Simulation summary

According to r2SCAN+rVV10, LiBaHoTe3 in Cmcm has an occupied Te 5p band centre relative to the VBM of -1.86 eV.